Calculated properties

TaSn<sub>2</sub>VTe<sub>2</sub>Se<sub>6</sub> (space group Pm, no. 6) was studied in PET-OMat-S (machine-learned potential) (remark: doubtful: it includes the strain energy of another functional's geometry), where its energy of mixing from VSn2TaSe8 and VSn2TaTe8 in the P2/m structure equals -2.904 meV/atom.